Calculated properties

BiSe₄Ta in I4₁/a, no. 88 by r2SCAN => ΔEf -0.44 eV/atom
LuTa2Ru3 in P4/mmm by HSE06 => average volume per atom 16.5 Å^3/atom
MgO₃Sn in C2/m, no. 12 by r2SCAN => average of the 4 shortest interatomic distances from the Sn site 2.021 angstrom
Co₃GaMg₂ in R3̄m, no. 166 by PBEsol => lowest optical-branch frequency at the BZ center (negative for an imaginary mode) 145.8 cm-1
Si₆W₂Zr in C222, no. 21 by MS1 => ΔEf -0.20 eV/atom
Ga2Al2N3P in Cmm2 by PBEsol => lowest optical-branch frequency at the BZ center (negative for an imaginary mode) 147.3 cm-1, average lattice thermal conductivity at 300 K 43.17 W m-1 K-1, average lattice thermal conductivity of the isotopically pure crystal at 300 K 44.29 W m-1 K-1
ordered InI₀.₅Cl₀.₅ in C2/m, no. 12 by PBEsol => N(E) within ~0.4 eV of EF 0.078 states/eV per atom, GH 6.73 GPa, Young's modulus E in the Hill approximation 17.49 GPa, frequency of the highest optical mode at Γ in the computed cell 219.5 cm-1, Poisson's ratio (Voigt–Reuss–Hill average) 0.300, aggregate compressional wave velocity VP 2.313 km/s
GeRu₂SiY in I4mm, no. 107, (001)-plane biaxial strain: +1% by HSE06 => strain energy 3.311 meV atom⁻¹, half-trace of the in-plane stress tensor (compression negative) 3.140 GPa